Simulation summary

Compound & Space group & Case & experiment & Method & Remark & Formation energy [eV per atom] \\
\hline
PdAu & R-3m, #166 & - & - & r²SCAN & - & -0.08 \\
Pb3Zn3S4Te2 & P3m1, #156 & - & - & AM05 & - & -0.41 \\
zinc tungsten oxide (ZnWO4) & I41/a, #88 & - & ZnWO4 (monoclinic, P2/c): formation enthalpy -2.1262 eV/atom (298 K) & HSE06 & - & -1.83 \\
Ba2PdNiSb2 & P-6m2, #187 & - & - & HSE06 & - & -0.88 \\
Zn3SnS4 & Pm-3m, #221 & - & - & r²SCAN & - & -0.54 \\
Tl2SnF6 & Fm-3m, #225 & - & - & PET-MAD-S 1.6 (machine-learned potential) & - & -2.45 \\
Ni5GaP & P4/mmm, #123 & - & - & SevenNet-l3i5 (machine-learned potential) & - & -0.43 \\
Cu2ZnGaTe4 & I-4, #82 & - & - & HSE06 & - & -0.37 \\
BeCu2HfTe4 & I-4 & - & - & r²SCAN & - & -0.37 \\
CuAgB2S4 & I-4, #82 & - & - & RPA@r²SCAN & - & -0.47 \\
YCuS2 & R-3m, #166 & - & - & mBEEF & doubtful: it includes the strain energy of another functional's geometry & -1.55 \\
In5PSb4 & R3m & - & - & AM05 & - & -0.09 \\
VAu6Zn & P4/mmm, #123 & - & - & PBEsol & - & -0.03 \\
tetrafluorogermane (GeF4) & C2/c, #15 & - & - & vdW-DF-C09 & doubtful: it includes the strain energy of another functional's geometry & -2.30 \\
TiCrIr6 & P-6m2, #187 & - & - & SevenNet-0 (machine-learned potential) & - & -0.48 \\
Hf2Mn & I4/mmm & - & - & AM05 & - & -0.06 \\
Ga2Al2AsSb3 & Fmm2, #42 & Aem2 order & - & LDA & doubtful: it includes the strain energy of another functional's geometry & -0.19 \\
Ta4Re & I4/m, #87 & - & - & TM & doubtful: it includes the strain energy of another functional's geometry & -0.20 \\
Ir3Si4 & C2/m, #12 & - & - & vdW-DF2 & doubtful: it includes the strain energy of another functional's geometry & -0.23 \\
Mg3Ag2P2S & P4/mmm, #123 & - & - & SevenNet-l3i5 (machine-learned potential) & - & -0.52 \\
LuWF6 & Fm-3m, #225 & - & - & mBEEF & - & -2.90 \\
Cd2GaBiO6 & R3 & - & - & PBEsol & - & -1.24 \\
HfInTe2 & R-3m, #166 & - & - & PBEsol & - & -0.48 \\
Mo2Zr2S5Te3 & P3m1, #156 & - & - & rVV10 & - & -0.88 \\